Calculated properties

* thallium copper palladium chloride (TlCuPdCl$_5$) (space group C2/c): r²SCAN+U+rVV10 average QTAIM charge of Tl 0.77 e, average QTAIM charge of Cu 0.74 e, average QTAIM charge of Pd 0.89 e, average QTAIM charge of Cl -0.48 e
* nickel rhodium tin boride (Ni$_2$Rh$_4$Sn$_2$B) (space group I4/mmm): r²SCAN bulk modulus 209 GPa
* Ti$_4$BiN$_2$S (space group P-6m2): r²SCAN Bi 6s PDOS per atom integrated over occupied states 1.7, band center ε_6s − E$_F$ of occupied Bi states -11.92 eV, Bi 6p PDOS per atom integrated over occupied states 3.3, band center ε_6p − E$_F$ of occupied Bi states -3.84 eV, Ti 3d PDOS per atom integrated over occupied states 2.8, band center ε_3d − E$_F$ of occupied Ti states -2.74 eV
* Hf-Ag-Au compound Hf$_2$AgAu (space group P4mm): r²SCAN DOS at the Fermi level (SOC included) 0.49 per eV per atom
* K2CrBr6 (space group Fm-3m): r²SCAN+U+rVV10 first-neighbor distance r(Cr–Br) 2.49 Å, first-neighbor distance r(K–Br) 3.59 Å
* C$_{26}$H$_{34}$Br$_4$Ru$_2$ (space group P-1): r²SCAN+rVV10 electron effective mass 4.40 m₀
* Ba2AgGaN (space group P21/m): r²SCAN+rVV10 partial DOS of Ba 5d states at E$_F$ per eV and Ba atom 0.46, partial DOS of Ag 4d states at E$_F$ per eV and Ag atom 0.033, partial DOS of Ga 4s states at E$_F$ per eV and Ga atom 0.065, partial DOS of Ga 4p states at E$_F$ per eV and Ga atom 0.39, partial DOS of N 2p states at E$_F$ per eV and N atom 0.22
* HgAg$_2$SiO$_4$ (space group Fmm2): r²SCAN mass density 7.34 g/cc
* barium silver oxide (BaAg$_2$O$_2$) (space group I4$_1$/amd): r²SCAN average QTAIM charge of Ag 0.42 e, average QTAIM charge of Ba 1.54 e, average QTAIM charge of O -1.19 e
* barium indium iodide (Ba$_3$In$_2$I$_8$) (space group C2/m): r²SCAN+rVV10 DOS-weighted average of E − E$_{VBM}$ over occupied I 5p states -1.81 eV
* rhombohedral USrO$_4$: r²SCAN elastic stiffness constant C$_{11}$ 210 GPa, elastic stiffness constant C$_{12}$ 148 GPa, elastic stiffness constant C$_{13}$ 96.4 GPa, elastic stiffness constant C$_{33}$ 225 GPa, elastic stiffness constant C$_{44}$ 89.7 GPa, elastic stiffness constant C$_{14}$ 9.1 GPa
* sodium copper oxide (Na$_2$Cu$_3$O$_4$) (space group C2/m): r²SCAN formation energy relative to the convex hull 39 meV/atom, cohesive energy (E$_{coh}$) 3.83 eV atom⁻¹, mass density 5.08 g/cc
* Ca-Pd-Au compound CaPd$_3$Au$_2$ (space group P6/mmm): r²SCAN size of the Pd NMR quadrupolar coupling C$_Q$ 104 MHz, highest NQR transition frequency for Pd 30.8 MHz
* CoAl3 (space group Pnma): r²SCAN average volume per atom 14.0 Å3/atom
* AuP$_2$O$_6$ (space group C2/c): r²SCAN shifted to the HSE06 gap computed absorption onset relative to the band gap 0.10 eV, photon energy hν at the 10 per micron onset of direct absorption 2.73 eV, α$_{direct}$ at λ = 589 nm 0.00 per μm, ideal PCE at 0.5 μm absorber thickness (direct transitions only) 1.6 %
* Nb-Ni-Zn compound Nb$_2$Ni$_4$Zn$_3$ (space group P-3m1): r²SCAN plasma frequency 3.43 eV, root-mean-square Fermi velocity 2.85 ×10⁵ m/s, λ × ρ$_0$ 12.8 ×10⁻¹⁶ Ω m², lowest plasma frequency ω$_p$ 3.28 eV, max. plasma freq. 3.72 eV, product of bulk resistivity and mean free path (ρ$_{0λ}$) along the optimal axis 11.3 ×10⁻¹⁶ Ω m²